Computed values

AgZnInSe3 (space group Cm); HSE06+D3; volume: 25.2 Å³/atom
HfCrSi (space group Pnma); DFT (r2SCAN); shear modulus: 97 GPa; Young's modulus: 235 GPa
AcFeO<sub>3</sub> (space group Pm-3m); r2SCAN+U; largest atomic moment: 3.90 μB; magnetisation: 0.00 T; lead of parallel spins over the best other order: -310 meV per magnetic atom
LiNbO2 (space group P63/mmc), plane: (0 0 1), along: 1 0 0; DFT (r2SCAN); ideal shear strength: 6.6 GPa; shear strain at the peak stress: 18 %
Au<sub>2</sub>ZnGa<sub>2</sub> (space group P6<sub>3</sub>/mmc); DFT (r2SCAN); volume: 18.6 Å³/atom
ZnTe (space group F-43m); AFQMC on cohesion (with the RPA's size correction); cohesive energy by AFQMC: 2.465 eV per atom; share of the cohesive energy that comes from correlation: 45 %; vs experiment: cohesive energy 2.25 eV per atom (298 K)
Cu2Ga2Te3S (space group C2); hybrid DFT (HSE06); bulk modulus in HSE06: 56.7 GPa; shear modulus in HSE06: 29 GPa; Young's modulus in HSE06: 74 GPa
InAl<sub>2</sub>N<sub>3</sub> (space group Cmc2<sub>1</sub>); evGW0 from r2SCAN; least direct gap by evGW0: 4.06 eV
PbCu2SeS2 (space group Cmc21); DFT (r2SCAN); formation energy: -0.32 eV/atom
CaZn<sub>2</sub>P<sub>2</sub>(0001) (space group P-3m1); DFT (r2SCAN); surface energy: 0.57 J/m2
CrMoF6 (space group R-3); r2SCAN+U; density: 4.23 g/cm³; energy above competing phases: -6 meV/atom
TiZn<sub>2</sub> Laves phase; revTPSS; net magnetic moment: 0.38 μB/atom